Simulation summary

Calculations on the reaction Ru(dmbd)(CO)3* + O* → Ru(CO)3* + CH3C(CH2)C(CH2)(CH3)O* on Ru(0001) precovered with 7.5 O per nm² (1.59 nm² cell, dmbd: 2,3-dimethylbutadiene) with harmonic transition-state theory on optB88-vdW//rev-vdW-DF2 (remark: the same calculation in rev-vdW-DF2 missed its lab check on clean surfaces' barriers; an adsorbed state may be short-lived; the barrier may be too high, as the path starts above the reactants' lowest state; only an estimate, as no saddle converged; may be too fast, as any rise to the separated fragments isn't counted) yield a 200 °C forward rate constant per site at unit coverages, log10(k/s⁻¹) of -14.6, a 300 °C forward rate constant per site at unit coverages, log10(k/s⁻¹) of -9.6 and a 400 °C forward rate constant per site at unit coverages, log10(k/s⁻¹) of -6.2.
With harmonic transition-state theory on rev-vdW-DF2, we obtain for splitting of SiI<sub>2</sub>(CH<sub>3</sub>)<sub>2</sub>* into co-products SiI<sub>2</sub>CH<sub>3</sub>* and CH<sub>3</sub>* on the (110) face of molybdenum (remark: this method missed its lab check on barriers; the path may rise further; it probably has a faster way to split; only an estimate, as no saddle converged; further bonds break past the saddle) a log10 of the forward rate constant in s⁻¹ at 200 °C of 8.2, a log10 of the forward rate constant in s⁻¹ at 300 °C of 8.9, a log10 of the forward rate constant in s⁻¹ at 400 °C of 9.4, a log10 k<sub>b</sub> (s⁻¹ per site, unit coverages) at 300 °C of 4.9 and a base-10 logarithm of the reactive sticking coefficient at 300 °C of 0.0.
Calculations on RhO<sub>2</sub>(ads) → RhO(ads) + O(ads) on the Rh(211) surface with harmonic transition-state theory on rev-vdW-DF2 (remark: this method missed its lab check on barriers) yield a log10 of the forward rate constant in s⁻¹ at 200 °C of 9.9, a log10 of the forward rate constant in s⁻¹ at 300 °C of 10.5, a log10 of the forward rate constant in s⁻¹ at 400 °C of 10.8 and a log10 k<sub>b</sub> (s⁻¹ per site, unit coverages) at 300 °C of 8.0.